Calculated properties

At the r2SCAN level, BaCu3PaSe5 in C2/m shows a volume of 25.0 Å3/atom.
At the r2SCAN+rVV10 level, SrBi2O6 in P-31m shows a magnetization M of 0.00 μB/atom.
According to r2SCAN, Mn3Ir in P63/mmc has a B0 of 136 GPa.
According to r2SCAN+U, NiIn5V6O24 in P-1 has a D_calc of 4.64 g/cc and an E_compound − E_competing phases of 30 meV atom⁻¹.